Computed values

Within GGA-PBE, MgPb4Se3Te2 in Cm is found to have a mean distance from Pb to its 6 nearest neighbours of 3.176 Å.
PbSn$_{3}$MgSe$_{3}$Te$_{2}$ in Cm, no. 8 was studied in GGA-PBE, where its mean distance from Pb to its 6 nearest neighbours equals 3.151 Å and its mean distance from Sn to its 6 nearest neighbours equals 3.123 Å.
Ca4SnPbO8 in P2/m was studied in GGA-PBE, where its mean distance from Pb to its 6 nearest neighbours equals 2.223 Å and its mean distance from Sn to its 6 nearest neighbours equals 2.145 Å.